r2SCAN+D3(BJ) run on alpha-TiCl3 (R-3), sheet, 1 layer finished: ionization potential = 5.67 eV